Simulation summary

We ran PBEsol on a 2D slab of Mn3 Rh1 Te8 and found that its lattice constant a is 7.280 Å and its height between the outermost atoms is 3.157 Å.
We ran r²SCAN on substitutional Ge on the C site in hexagonal C1 F1 O3 Tl3 (space group P6₃/m, No. 176) (1 in every 4 substituted) and found that its lattice constant a is 7.648 Å, its lattice constant c is 6.015 Å, its mean distance from the doped site to its 3 nearest neighbours is 1.693 Å and its change in volume per atom is 3.624 %.
When substitutional As on the S site in monoclinic ordered CuBS₀.₅Se₁.₅ (space group C2, No. 5) (1 in every 4 substituted) is calculated with r²SCAN, the lattice constant a is 10.83 Å, the lattice constant b is 5.288 Å, the lattice constant c is 5.182 Å, the mean distance from the doped site to its 2 nearest neighbours is 2.048 Å and the change in volume per atom is 1.175 %.
We ran r²SCAN on substitutional Mo on the Lu site in M'-type lutetium orthotantalate (1 in every 4 substituted) and found that its lattice constant a is 4.953 Å, its lattice constant b is 5.735 Å, its lattice constant c is 5.220 Å, its mean distance from the doped site to its 8 nearest neighbours is 2.416 Å and its change in volume per atom is 3.233 %.
When PuIr3B2 (space group P6/mmm) is calculated with PBEsol, the lattice constant a is 5.619 Å and the lattice constant c is 2.892 Å.
When O substituting for C (next to 3 Hf and 3 W) in Hf2Nb2WC5 (space group R3m) (1 in 20) is calculated with r²SCAN, the lattice constant a is 3.203 Å, the lattice constant c is 39.02 Å, the mean distance from the doped site to its 6 nearest neighbours is 2.379 Å and the change in volume per atom is 0.455 %.
We ran r²SCAN on substitutional Hf on the Ti site in tetragonal Co3 Ti2 Y1 (space group P4/mmm, No. 123) (1 in every 8 substituted) and found that its lattice constant a is 3.102 Å, its lattice constant c is 9.574 Å, its mean distance from the doped site to its 8 nearest neighbours is 2.658 Å and its change in volume per atom is 5.693 %.
We ran r²SCAN on monoclinic cesium tetrafluoroaurate(III) (space group C2/m, No. 12) and found that its lattice constant a is 8.551 Å, its lattice constant b is 12.68 Å and its lattice constant c is 5.386 Å.
When In substituting for Si in CaIrAl4Si2 (space group P4/mmm) (1 in 8) is calculated with r²SCAN, the lattice constant a is 4.154 Å, the lattice constant c is 8.473 Å, the mean distance from the doped site to its 5 nearest neighbours is 2.676 Å and the change in volume per atom is 1.807 %.
We ran PBEsol on a (10-10) film of AuBi (about 12 Å thick) and found that its lattice constant a is 4.575 Å, its lattice constant b is 5.520 Å, its mean distance to the nearest neighbour is 2.832 Å and its height between the outermost atoms is 10.15 Å.
We ran r²SCAN on substitutional Ge on the Zn site in chalcopyrite zinc tin diarsenide (1 in every 8 substituted) and found that its lattice constant a is 5.929 Å, its lattice constant c is 11.73 Å, its mean distance from the doped site to its 4 nearest neighbours is 2.508 Å and its change in volume per atom is 1.893 %.
We ran PBEsol on tetragonal Ba2 Cu1 O6 U1 (space group I4/m, No. 87) and found that its lattice constant a is 5.697 Å and its lattice constant c is 8.963 Å.